{"formula": "Nb(cyclo[CCHCHCHCH])(CO)4 adsorbed on Si-terminated NbSi2(10-12)", "xc": "rev-vdW-DF2", "remark": "the surface itself rearranges; some starts fell apart, so it may be short-lived", "minimum bond length from adsorbed-species niobium to surface silicon [angstrom]": 2.81, "shortest bond from adsorbate Nb to surface Nb [angstrom]": 3.11, "minimum bond length from adsorbed-species carbon to surface silicon [angstrom]": 1.88, "minimum bond length from adsorbed-species carbon to surface niobium [angstrom]": 2.23, "minimum bond length from adsorbed-species oxygen to surface niobium [angstrom]": 2.16, "minimum bond length from adsorbed-species oxygen to surface silicon [angstrom]": 1.73}